* trigonal Br1 P1 Zn2 in P3m1: r2SCAN+D3(BJ) (remark: doubtful: the gap is so narrow that the bands may be inverted) harmonic average of the effective mass of holes over crystal directions 0.271 m_0
* monoclinic Hg3 Mg3 S2 Se4 in Cm: DFT-LDA (remark: doubtful: the gap is so narrow that the bands may be inverted) harmonic average of the effective mass of holes over crystal directions 0.119 m_0
* Ga4As3Sb in Pmm2: r2SCAN meta-GGA harmonic average of the effective mass of holes over crystal directions 0.086 m_0
* cubic Cl6 Cs1 Rb1 Sn1 in F-43m: DFT (PBE) (remark: doubtful) harmonic average of the effective mass of holes over crystal directions 2.024 m_0
* monoclinic Al5 As3 In1 P2 Sb1 in Cm: DFT (PBEsol) (remark: doubtful) harmonic average of the effective mass of holes over crystal directions 0.227 m_0
* orthorhombic Mo1 S1 Se3 W1 in Pmn2$_{1}$, ultrathin sheet, 2 monolayers: DFT-LDA harmonic average of the effective mass of holes over crystal directions 1.221 m_0
* monoclinic Mg3 O5 Zn2 in C2/m: DFT-LDA (remark: doubtful) harmonic average of the effective mass of holes over crystal directions 1.440 m_0
* orthorhombic Al3 As2 Ga1 Sb2 in Amm2: optB88-vdW harmonic average of the effective mass of holes over crystal directions 0.135 m_0
* trigonal C4 Si3 Ti1 in P3m1: GLLB-SC (remark: doubtful) harmonic average of the effective mass of holes over crystal directions 0.895 m_0
* 3R-MoS2 in R3m, sheet, 2 layers: rev-vdW-DF2 harmonic average of the effective mass of holes over crystal directions 0.991 m_0
* hexagonal Li1 Na2 Sb1 in P6$_{3}$mc: DFT (PBEsol) harmonic average of the effective mass of holes over crystal directions 0.260 m_0, arithmetic mean of the Voigt and Reuss shear moduli 6.54 GPa, Hill Young's modulus E$_{H}$ 17.71 GPa, ω$_{max}$(Γ) of the simulation cell 327.4 1/cm, E$_{mix}$ (ref. Na$_{3}$Sb and Li$_{3}$Sb, both P63/mmc) 52.98 meV/atom, ν$_{VRH}$ 0.354
* monoclinic Bi1 Sb1 Se3 in C2/m, ultrathin sheet, 2 monolayers: PBE+D3(BJ) (remark: doubtful) harmonic average of the effective mass of holes over crystal directions 2.455 m_0
* Hf2TiSnO8 in P2: DFT-LDA (remark: doubtful) harmonic average of the effective mass of holes over crystal directions 3.760 m_0
* vacancy-ordered double perovskite Cs2PtCl6 in #225: DFT-LDA harmonic average of the effective mass of holes over crystal directions 2.921 m_0
* CuI in P3m1, sheet, 1 layer: PBE+D3(BJ)+SOC harmonic average of the effective mass of holes over crystal directions 0.435 m_0
* rhombohedral Al1 In1 O3 in R-3c: LAK harmonic average of the effective mass of holes over crystal directions 1.984 m_0